Computed values

compound & space group & functional & computed band gap [eV] \\
\hline
PoSe$_2$ & C2/m & vdW-DF2 & 0.17 \\
Lu$_4$S$_4$TeSe & C2/m & LDA & 1.55 \\